First-principles data

formula, symmetry, method, magnetic moment [μB per atom]
SnBiSr₂O₆, #14, r2SCAN meta-GGA, 0.00